Be9O6N2 (P6_3/mmc) by r2SCAN -> magnetic moment per atom 0.00 μB per atom